Computed values

compound; space group; method; calculated band gap [eV]; expt.
tin(IV) oxide (SnO2); P6222; HSE06@PBE; 3.5; SnO2 (P42/mnm): band gap 3.7 eV (n-type)